{"compound": "BeGeOs", "space_group": "P3₁12", "method": "r2SCAN with the gap of HSE06, with independent particles", "highest principal refractive index at 1550 nm": 4.47}
{"compound": "MnAg3", "space_group": "Pm-3m", "method": "r2SCAN", "volume [Å³/atom]": 17}
{"compound": "O1-NiO₂", "space_group": "P3̄m1", "system": "wavelength: 589", "method": "HSE06", "refractive index at 589 nm on HSE06's bands": 3.14, "birefringence at 589 nm on HSE06's bands": 0.673}
{"compound": "F₅MoNO₂", "space_group": "P1", "method": "r2SCANh", "calculated band gap [eV]": 4.9}
{"compound": "chalcopyrite AgTe₂Tl", "method": "r2SCAN+rVV10", "net moment [μB/atom]": 0.0}
{"compound": "Mn2Co4AlSn", "space_group": "R-3m", "system": "(11-23) surface", "method": "r2SCAN", "work function [eV]": 4.4}
{"compound": "In3GaN4", "space_group": "Cm", "method": "r2SCAN", "electron-phonon coupling λ with 0.05 holes per atom in r2SCAN": 0.12, "logarithmic mean energy of the phonons that couple with 0.05 holes per atom in r2SCAN [meV]": 22.9, "superconducting temperature by anisotropic theory with 0.05 holes per atom in r2SCAN [K]": 0.0, "superconducting temperature with 0.05 holes per atom in r2SCAN [K]": 0.0}
{"compound": "B₄NTi₃", "space_group": "R3̄m", "system": "spin-orbit: if heavy", "method": "r2SCAN", "phonon-limited resistivity at 300 K along the best direction in r2SCAN, with any correction for spin-orbit coupling [μΩ cm]": 17.67, "ratio of the highest to the lowest resistivity by direction in r2SCAN, with any correction for spin-orbit coupling": 1.38, "phonon-limited resistivity at 77 K by Ziman's formula in r2SCAN, with any correction for spin-orbit coupling [μΩ cm]": 1.06, "rise of the phonon-limited resistivity with temperature at 300 K [% per K]": 0.482, "Drude lifetime of the electrons at 300 K in r2SCAN, with any correction for spin-orbit coupling [fs]": 10.1, "plasma energy in r2SCAN, with any correction for spin-orbit coupling [eV]": 4.73}
{"compound": "AgAs₆LiSi₃Sn₂", "space_group": "I222", "system": "temperature: 300", "method": "r2SCAN+rVV10", "lattice thermal conductivity in its best direction at 300 K by the Boltzmann equation in r2SCAN [W/(m K)]": 2.00, "mean lattice thermal conductivity with one isotope of each element at 300 K by the Boltzmann equation in r2SCAN [W/(m K)]": 1.90, "share of the heat-carrying phonons' scattering that is by four-phonon collisions at 300 K by the Boltzmann equation in r2SCAN [%]": 7.8, "free path beyond which half of the heat is carried at 300 K by the Boltzmann equation in r2SCAN [nm]": 66.9, "lattice thermal conductivity along a at 300 K by the Boltzmann equation in r2SCAN [W/(m K)]": 2.00, "lattice thermal conductivity along b at 300 K by the Boltzmann equation in r2SCAN [W/(m K)]": 1.78}
{"compound": "BiTeTh", "space_group": "P4/nmm", "method": "r2SCAN", "volume [Å³/atom]": 32}
{"compound": "BeAl4B7", "space_group": "P-6m2", "method": "r2SCAN", "energy of formation [eV/atom]": 0.0}
{"compound": "AuK (3 1 1)", "space_group": "Fm3̄m", "method": "r2SCAN+rVV10", "ionization energy [eV]": 4.2}
{"compound": "NbTm₂Zr₅", "space_group": "Amm2", "method": "r2SCAN", "mean linear thermal expansion at 300 K in the full quasi-harmonic approximation by r2SCAN [10⁻⁶/K]": 7.7, "share of the positive part of the expansion at 300 K that modes with a negative Grüneisen parameter cancel, by r2SCAN [%]": 0.00}
{"compound": "Li4Al3Ge3Nb5O25", "space_group": "P1", "method": "r2SCAN", "remark": "without LO-TO splitting", "top optical phonon [cm-1]": 1040}
{"compound": "Ta7Ru5", "space_group": "P-3m1", "method": "r2SCAN", "bulk modulus [GPa]": 256}
{"compound": "O₆ReTl₃ (1 0 1)", "space_group": "P1̄", "method": "r2SCAN", "ionization energy [eV]": 5.3}